Crystal & Case & Method & Remark & Result \\
\hline
clean CoSi$_{2}$(111) surface with Si–Co–Si trilayer termination & Co atom (in C4CoO4; bonded to 4 C, and to Si of the surface; Co-C 1.75 to 2.02 Å, Co-surface Si 2.28 Å) of reacted Co2(CO)8 (split into 2 × C4CoO4 (on Co and Si)), coverage 0.91 per nm² & RPBE ΔSCF on r2SCAN+rVV10 geometries & not checked against measurements; other products may be lower; less sure for a transition metal in a compound & chemical shift of the cobalt 2p3/2 binding energy relative to Co with 5 C and one Co as neighbours in Co$_{2}$(CO)$_{8}$ vapour after adding the work function of the surface without adsorbate -2.37 eV \\
clean Co(0001) & surface Co atom (bonded to 9 Co, and to 2 C of the adsorbate; 0.1 Å above the adsorbate-free surface's top heavy atom) beside intact adsorbed hexafluorobutadiene, coverage 1.19 per nm² & PBEsol ΔSCF on r2SCAN+rVV10 geometries & its lab check passed, but had no case like this; about the mean of a spin-split line & Co 2p3/2 binding energy shift relative to the substrate peak 0.14 eV \\